ZnInGaP₄H₄ (#113) | hybrid DFT (HSE06) | ΔE_f -0.22 eV/atom
In3GaN4 (Pmn21) | r2SCAN+rVV10 | ΔE_f -0.28 eV/atom
Ti₃C₂As (#194) | DFT (r2SCAN) | ΔE_f -1.01 eV/atom
LiAgIn2S4 (I-42m) | r2SCAN+rVV10 | ΔE_f -0.84 eV/atom
MgAl₆SiAs₈ (#111) | DFT (r2SCAN) | ΔE_f -0.57 eV/atom
CsCl-type MnHg | DFT (r2SCAN) | ΔE_f 0.04 eV/atom [observed: formation enthalpy = -1 kcal/mol]
Ag2CdTiO4 (P2/c) | hybrid DFT (HSE06) | ΔE_f -1.49 eV/atom
Al2WO6 (P42/mnm) | r2SCAN+U | ΔE_f -2.86 eV/atom
K8Hg3CdTe4 (P4mm), no spin | r2SCAN+rVV10 | ΔE_f -0.86 eV/atom
La₁₂NiBi₆Se₅ (#12) | DFT (r2SCAN) | ΔE_f -1.57 eV/atom
chalcopyrite cadmium silicon diarsenide | HSEsol | ΔE_f -0.19 eV/atom [observed: formation enthalpy = -74.5 kJ/mol, or -0.193 eV/atom]
Cu₂MgHfO₄ (#10) | DFT (r2SCAN) | ΔE_f -2.32 eV/atom
SrHf₂₀Se₁₂ (#166) | DFT (r2SCAN) | ΔE_f -1.01 eV/atom
K₂Li₂CuGaSe₄ (#72) | hybrid DFT (HSE06) | ΔE_f -1.12 eV/atom
LaZr2N3 (P-3m1) | DFT (r2SCAN) | ΔE_f -1.83 eV/atom
Rb₃₁Ga(BF₄)₂Br₂₄Cl₆ (#160) | r2SCAN+rVV10 | ΔE_f -2.20 eV/atom
Zr₇Ni₈AlAs₈ (#6) | DFT (r2SCAN) | ΔE_f -0.84 eV/atom
Ca₄TiN₄ (#2) | r2SCANh | ΔE_f -1.35 eV/atom
Ca3Pd15Bi2 (P63/mmc) | DFT (r2SCAN) | ΔE_f -0.41 eV/atom
Ba₂MgO₂I₂ (#139) | DFT (r2SCAN) | ΔE_f -2.47 eV/atom
Mg₁₁BeSnSi₁₁As₂₄ (#1) | r2SCANh | ΔE_f -0.41 eV/atom
TiAu (#63) | DFT (r2SCAN) | ΔE_f -0.39 eV/atom
CsC₅ (#65) | r2SCAN+rVV10 | ΔE_f -0.04 eV/atom
CuSnSi3As3 (Cm) | DFT (r2SCAN) | ΔE_f 0.07 eV/atom
TaNbSi₄ (#38) | r2SCAN+rVV10 | ΔE_f -0.35 eV/atom
Cu₂Ta₄O₁₁ (#14) | DFT (r2SCAN) | ΔE_f -2.60 eV/atom
Li₂Ti₂As₂O (#139) | DFT (r2SCAN) | ΔE_f -1.46 eV/atom
potassium heptafluoroprotactinate(V) (#15) | r2SCAN+rVV10 | ΔE_f -3.80 eV/atom
Ba₄₀ZrBi₁₅O₁₆ (#139) | r2SCAN+rVV10 | ΔE_f -1.84 eV/atom
CaBiN (#63) | r2SCAN+rVV10 | ΔE_f -0.48 eV/atom
CuNi9O10 (P-1) | r2SCAN+U | ΔE_f -1.17 eV/atom
BaTi₃N₄ (#129) | DFT (r2SCAN) | ΔE_f -1.59 eV/atom